Simulation summary

Q: What does LDA give for monoclinic (P21/c) Hf0.5Zr0.5O2 with Pr on 6.25% of the cation sites and compensating vacancies on 1.56% of the O sites (stress-free, one quasi-random Hf15Zr15Pr2O63 cell) (remark: not checked against measurements)?
A: The tr(ε∞)/3 is 5.09.